Computed values

At the hybrid DFT (HSE06) level, B<sub>N</sub> in BN in F-43m (charge -1, spin 1/2, about C3v symmetry, nucleus: B with 4 B at 1.60 to 1.73 Å, part of the defect and with the most spin) (remark: in a test radical the isotropic part was over 25% off the all-electron value) shows an isotropic ¹¹B hyperfine coupling a of 1.56 MHz and an axial ¹¹B hyperfine coupling b (A∥ = a + 2b) of 32.2 MHz.